encounter complex in the gas-phase protolytic reaction of Rh(OH)Cl2 with H2O yielding Rh(OH)2Cl and HCl, singlet / ωB97X-D3(BJ) / r(Rh–Cl) of the scissile bond 2.19 angstrom / Mayer bond order for the rhodium–chlorine bond that undergoes cleavage in the reaction 1.00 / r(H–O) of the scissile bond 0.97 angstrom / Mayer bond order for the hydrogen–oxygen bond that undergoes cleavage in the reaction 0.94 / rhodium–oxygen distance for the bond that the reaction forms 2.15 angstrom / Mayer bond order (MBO) of the Rh–O bond created during the reaction 0.38